DFT results

With r²SCAN, we obtain for CuRhS4 (P21/c) a cell volume per atom of 16 A^3/atom.

With an optimally tuned hybrid (PBE-based), we obtain for cubic BaSnO₃ a tuned SR EXX fraction of 24.9 % and a Wannier spread Ω of the orbital used for tuning of 1.00 Å².

Calculations on Nb3Te2 (I4/mmm) with optB86b-vdW yield a magnetic moment per atom of 0.0 μB per atom.

With r2SCAN+rVV10, we obtain for monoclinic Na₅Zr₂F₁₃ (C2/m) an incompressibility of 55 GPa.

With r²SCAN, we obtain for orthorhombic Pd₄GaSi (Pmc2₁) a ΔEf of -0.7 eV/atom.

Calculations on the (001) surface of Y2Rh2Ga (Immm) with r²SCAN yield an adsorption energy of intact CH₄ (r²SCAN) of -0.13 eV.

Calculations on Mg2Al2S5 (P-3m1) with r²SCAN yield a ΔEf of -1.4 eV/atom.

With r²SCAN, we obtain for the (0 1 1) face of orthorhombic ZnSiAsP (I2₁2₁2₁) an E_surf of 0.9 J/m².